Computed values

GeO2 (#87); PBEsol; heat of formation: -1.70 eV/atom [experimental value: GeO2 (phase not stated): formation enthalpy -580 kJ/mol, or -2 eV/atom (298 K)]
Cs2Sb2STe2Se (#1); AM05; heat of formation: -0.68 eV/atom